DFT results

We ran r2SCAN+rVV10 on Al₂AsCs₂RbSe₃ [P2₁2₁2₁, orthorhombic] and found that its density is 3.96 g/cm³, its energy above competing phases is 42 meV/atom and its cohesive energy is 3.54 eV/atom.
When LuAl23B48 [R-3m] is calculated with r²SCAN, the shear modulus is 125 GPa and the Young's modulus is 308 GPa.
We ran r2SCAN+rVV10 on MgCd2BeS4 [I-4] and found that its bulk modulus is 70 GPa.
We ran r2SCAN+rVV10 on Al₂Te₄V [R3̄m, rhombohedral] and found that its density is 4.91 g/cm³, its energy above competing phases is 1 meV/atom and its cohesive energy is 3.76 eV/atom.